DFT results

[r²SCAN] interstitial C near the interface of amorphous Al2O3 on amorphous InGaZn4O7, 1.3 Å into the amorphous Al2O3 from interface 2, bonded to 2 O + 1 Zn at charge +2, bonded to 1 Al + 1 In + 2 O at charge 0 (remark: one site in one model; shallow levels aren't counted; its depth differs with its charge): stable charge across the gap of amorphous InGaZn4O7 = 2 e